Calculations on Pca2₁ ZrO2 with 3.12% Mg on cation sites, compensated by vacancies on 1.56% of O sites ((111) thin film under -2% biaxial strain, one quasirandom Zr31MgO63 supercell) with r²SCAN+rVV10 yield an ECN of Mg of 5.5, a mean bond distance of Mg to its bonded neighbours of 2.085 Å, an ECN of Zr of 6.7, a mean bond distance of Zr to its bonded neighbours of 2.130 Å, an ECN of O of 3.4 and a mean bond distance of O to its bonded neighbours of 2.128 Å.
Calculations on H2 adsorbed on (110)-oriented molybdenum after prior adsorption of 2.3 C₅H₅ groups per nm² (surface cell area 1.75 nm²) with rev-vdW-DF2 (remark: this method missed its lab check on clean surfaces; an adsorbed state may be short-lived) yield an adsorption energy E_ads (negative = bound) of -0.45 eV.
Calculations on an O atom (bonded to 1 In, 1 Ga and 1 Zn; 2.76 Å from the defect) at an O vacancy holding one H (charge +1; as H on metal; the missing O was bonded to 1 In, 2 Ga and 1 Zn; nearest metals Ga at 2.0 Å, Ga at 2.0 Å, Zn at 2.1 Å, In at 2.4 Å and Zn at 3.7 Å) in amorphous InGaZnO4 of low density (5.24 g/cm³) with HSE06 on r²SCAN geometries (remark: such values missed their lab check; a learned potential made the glass; the structure isn't a minimum in HSE06) yield a nuclear quadrupole coupling constant C_Q of ¹⁷O of -2.68 MHz.
Calculations on a full inhibitor layer of trichloro(propyl)silane (bound by Si(nPr)Cl3 + H* → SiC3H7Cl2* + HCl) on a-HfO2 with a surface OH coverage of 6.7 per nm² (2.5 molecules per nm² in a 1.19 nm² surface cell) with r²SCAN+rVV10 (remark: one patch of a glass that a learned potential made) yield a top of the occupied states of the slab on the absolute (vacuum) energy scale of -6.00 eV and a vacuum-referenced conduction band minimum (CBM) of the slab of -1.71 eV.
Calculations on the Os_Si defect in beta-trisilicon tetranitride (spin-polarized, total moment 1 μB at charge state -5 and 0 μB at charge state -6) with DD-r²SCAN (remark: an unsure charge correction; such values missed their lab check) yield a vertical transition energy for radiative electron capture, initial charge state -5 of 0.25 eV, a vertical electron photoionization energy of the defect in charge state -6 of 1.58 eV, a vertical PL energy, valence band hole captured by the defect at q = -6 of 5.37 eV and a vertical hole photoionization energy of the defect in charge state -5 of 6.70 eV.
With transition-state theory on r²SCAN+rVV10, we obtain for the reaction [C6H13S]* + MoCl5 → Cl* + [C6H13S]MoCl4 at a full inhibitor layer of hexanethiol (bound by HexSH → C6H13S* + ½ H2; 6.1 per nm²) on bare W(110) slab (supercell area 1.48 nm², p_gas = 10 Pa) (remark: not checked against measurements; each molecule is taken to wait as the bound ion; from a constrained structure, not a true saddle; the adsorbed precursor is ionized, so this holds only at about one per cell; the top may be a constrained point on the way into the layer; with estimated vibrations) a log10 of the prefactor of the reaction from the adsorbed state in s⁻¹ at 400 °C of 12.2 and a log10 of the forward rate constant from the adsorbed state (s⁻¹) at 400 °C of -15.4.
With hybrid DFT (HSE06), we obtain for interstitial O next to interstitial O in alpha-quartz SiO2 (P3221) (charge -1, spin 1/2, about C1 symmetry, nucleus: Si with 4 O at 1.59 to 1.63 Å, 3.21 Å from the atom with the most spin) (remark: the isotropic part lacks core polarization) a smallest-magnitude principal value of the ²⁹Si hyperfine tensor of 0.47 MHz, a middle principal silicon-29 HFC value by magnitude of 0.53 MHz and a largest-magnitude principal value of the ²⁹Si hyperfine tensor of -1.08 MHz.
With one-shot HSE06 on r²SCAN+rVV10 orbitals and geometries, we obtain for a free-standing (-111) slab of monoclinic (P21/c) ZrO2 with 3 cation layers (double-sided H2O adsorption, 4 per side per 44 Å² cell) (remark: not checked against measurements) a formation energy relative to monoclinic P21/c bulk and gas-phase H2O at 0 K of -128.5 meV per cation.
Calculations on the gas-phase dissociation AlCl2(NC4H8) → AlCl(NC4H8) + Cl (ligand: pyrrolidino) with B2GP-PLYP-D3(BJ)//ωB97X-D3(BJ) (remark: not checked against measurements) yield a D_0 of 5.05 eV.
Calculations on the loss of O⁻ from IrO2H on gas-phase electron attachment to leave neutral Ir(O)H with PBE0-D3(BJ)//ωB97X-D3(BJ) (remark: not checked against measurements) yield a thermodynamic threshold energy at 0 K of 4.33 eV.
Calculations on AsH3 adsorbed on bare NiAl(110) (coverage 1.08 per nm², reacted: split into AsH (on Al and Ni) and 2 × H (on Ni), 2 As-H bonds opened) with rev-vdW-DF2 (remark: the same calculation in r2SCAN+rVV10 missed its lab check; other products may be lower) yield an adsorption energy of the reacted state relative to the gas-phase molecule (negative if exothermic) of -1.77 eV.
Calculations on A15 Mo3Ga (r2SCAN-relaxed structure) with DFT-PBEsol yield an average Fermi velocity of 4.85 ×10⁵ m/s.
Calculations on a Ga atom (bonded to 5 O at 1.83 to 2.23 Å) in amorphous In-Ga-Zn oxide (In:Ga:Zn = 2:1:1) (defect-free, quenched sample 3) with LAK on r²SCAN geometries (remark: such values missed their lab check; a learned potential made the glass) yield a C_Q(⁷¹Ga) of 14.1 MHz.
Calculations on B on Si's site next to interstitial Fe in diamond cubic Si (Fd-3m) (charge +1, spin 2, about Cs symmetry, nucleus: Si with 1 B at 2.17 Å, 3 Si at 2.37 to 2.47 Å and 1 Fe at 2.54 Å, 2.54 Å from the atom with the most spin, mean of 2 alike) with DD-PBE0 on HSE06 geometries yield a N↑ − N↓ in the atom's Voronoi cell of 0.043 electrons.
Calculations on an O atom (bonded to 1 In, 1 Ga and 1 Zn; 3.29 Å from the defect) at an O vacancy holding one H (charge -1; as H on metal; the missing O was bonded to 2 In, 1 Ga and 1 Zn; nearest metals In at 2.1 Å, Zn at 2.1 Å, Ga at 2.1 Å, In at 2.2 Å and Zn at 3.3 Å) in amorphous multicomponent oxide with In, Ga and Zn cations in a mole ratio of 2:1:3 with HSE06 on r²SCAN geometries (remark: such values missed their lab check; a learned potential made the glass; metals trap two of the electrons, and in HSE06 such forms are almost never as stable as charge +1; includes a lasting rearrangement of the glass) yield a nuclear quadrupole coupling constant C_Q of ¹⁷O of 5.31 MHz.
With optB88-vdW//rev-vdW-DF2, we obtain for the dissociation of adsorbed BN into adsorbed B and N on Rh(111) (remark: not checked against measurements) an energy change of the surface reaction, each species adsorbed on its own of -0.20 eV.